First-principles data

formula & space group & functional & net spin moment [μB per atom] \\
\hline
Ga₄SeS₃ & R3m & r2SCAN+rVV10 & 0.00 \\